First-principles data

Compound; Case; Method; Minimum Ti-Cu distance between adsorbate Ti and surface Cu [Å]
TiI4 adsorbed on bare Cu(111); coverage 1.14 per nm², intact; vdW-DF2; 2.47